formula	system	functional	remark	result
gaseous AlMe(OCH2CF3)	name: methyl(2,2,2-trifluoroethoxo)aluminium	ωB97M-V//ωB97X-D3(BJ)	not checked against measurements	adiabatic ionisation energy to the rearranged cation 5.92 eV
gaseous ZrClBr3	name: tribromochlorozirconium	ωB97M-V//ωB97X-D3(BJ)	not checked against measurements	adiabatic ionisation energy 10.41 eV; VEA 1.39 eV; EA_ad 1.88 eV; vertical photodetachment energy of the anion 2.34 eV
gaseous H	name: hydrogen atom	ωB97M-V//ωB97X-D3(BJ)	not checked against measurements	adiabatic ionisation energy 13.45 eV